First-principles data

crystal  space group  system  method  DOS within ~0.2 eV of E_F [states/eV per atom]
Mg5Sc4  I4/mmm  (101) surface, 8.4 Å film  PBEsol  1.637